Ir<sub>3</sub>S<sub>8</sub> (space group No. 148) / r2SCAN / heat of formation: -0.4 eV atom⁻¹